Calculated properties

amorphous Ga-Zn oxide (Ga:Zn = 1:1), O atom (bonded to 1 Ga and 2 Zn at 1.90 to 1.91 Å), defect-free, quenched sample 8; DFT-r2SCAN (remark: such values missed their lab check; a learned potential made the glass); ¹⁷O quadrupolar coupling constant C_Q: 4.34 MHz; η (EFG): 0.65
amorphous indium-zinc oxide (1:5 In:Zn), O atom (of a hydroxyl; neighbours Zn at 1.99 Å (which has 4 O), Zn at 2.07 Å (4 O), In at 2.17 Å (5 O); H at 1.022 Å; 1.02 Å from the defect) at interstitial H (charge +1; as a hydroxyl; nearest metals Zn at 2.4 Å, Zn at 2.5 Å, Zn at 2.5 Å, Zn at 2.6 Å and In at 2.7 Å); DFT-r2SCAN (remark: such values missed their lab check; a learned potential made the glass); ¹⁷O quadrupolar coupling constant C_Q: -3.37 MHz; η (EFG): 0.49
amorphous gallium-zinc oxide (1:2 Ga:Zn), O atom (bonded to 1 Ga and 2 Zn; 3.64 Å from the defect) at an O vacancy (charge +2; the missing O was bonded to 1 Ga and 2 Zn; nearest metals Ga at 1.9 Å, Zn at 2.6 Å, Zn at 3.0 Å, Ga at 3.0 Å and Zn at 3.6 Å); HSE06 on r²SCAN geometries (remark: such values missed their lab check; a learned potential made the glass); ¹⁷O quadrupolar coupling constant C_Q: 5.19 MHz
a-In–Ga–Zn–O with cation ratio In:Ga:Zn = 2:1:1, O atom (of a hydroxyl; neighbours In at 2.08 Å (which has 6 O), In at 2.29 Å (6 O), In at 2.51 Å (7 O); H at 0.982 Å; 0.98 Å from the defect) at interstitial H (charge +1; as a hydroxyl; nearest metals Zn at 2.5 Å, In at 2.5 Å, Ga at 2.7 Å, In at 2.7 Å and In at 2.9 Å); HSE06 on r²SCAN geometries (remark: such values missed their lab check; a learned potential made the glass; includes a lasting rearrangement of the glass; the sign means little, as η is near 1); ¹⁷O quadrupolar coupling constant C_Q: 5.40 MHz; η (EFG): 0.80